Simulation summary

Ra3V2Se8 in R-3m by r2SCAN+rVV10 -> formation enthalpy -1.5 eV per atom
F6PuRa in R-3m by r2SCAN+U -> formation enthalpy -3.9 eV per atom
SbSc2Y in Cmcm by r2SCAN+rVV10 -> formation enthalpy -0.8 eV per atom
Ca2CuO2I2 in I4/mmm by r2SCAN+rVV10 -> formation enthalpy -2.0 eV per atom